First-principles data

When a two-dimensional (2D) nanosheet of ordered Mo0.5W0.5S2 is calculated with Stillinger-Weber (force field) (remark: doubtful: the cell and its end members may not have kept one structure), the mixing energy relative to isostructural WS2 and MoS2 sheets is 0.068 meV per atom. When a (001)-oriented surface of wolframite-type NiWO4 (9.9 Å film) is calculated with GGA-PBE, the electron affinity χ is 6.71 eV. We ran GGA-PBEsol on the (0001) surface of C40 NbSi2 (P6222) (8.8 Å film) and found that its surface energy γ is 2.50 J/m². We ran HSE on the (11-20) surface of Al2NP (P3m1) (5.2 Å film) and found that its electron affinity χ is 3.56 eV.